[HSE06] LiBaCaCuO4 (Pmmm), 1 + 1 superlattice: cell volume per atom = 13.3 Å³/atom